First-principles data

B1 lutetium monosulfide was studied in PET-MAD-S 1.6 (machine-learned potential), where its Voigt–Reuss–Hill shear modulus equals 53.84 GPa, its modulus of elasticity (Hill average) equals 138.0 GPa, its C11 equals 266.0 GPa, its C12 equals 25.11 GPa, its C44 equals 29.24 GPa and its Poisson's ratio (Voigt–Reuss–Hill average) equals 0.282.
monoclinic TaNbAsP (Cm) was studied in SevenNet-l3i5 (machine-learned potential), where its Voigt–Reuss–Hill shear modulus equals 89.25 GPa and its modulus of elasticity (Hill average) equals 230.2 GPa.
Within DFT (PBEsol), In2GaAs3 (Imm2) is found to have a Voigt–Reuss–Hill shear modulus of 30.71 GPa, a modulus of elasticity (Hill average) of 78.59 GPa, a Poisson's ratio (Voigt–Reuss–Hill average) of 0.279, an empirically estimated Vickers hardness of 4.638 GPa, a longitudinal wave velocity of the polycrystalline aggregate of 4.260 km/s and a polycrystalline transverse sound velocity of 2.357 km/s.
Within PET-OMat-S (machine-learned potential), orthorhombic WTaIr2Co4 (Amm2) is found to have a Voigt–Reuss–Hill shear modulus of 143.4 GPa, a modulus of elasticity (Hill average) of 365.2 GPa, a Poisson's ratio (Voigt–Reuss–Hill average) of 0.273, a longitudinal wave velocity of the polycrystalline aggregate of 5.401 km/s, a polycrystalline transverse sound velocity of 3.019 km/s and a Debye temperature (elastic) of 425.6 K.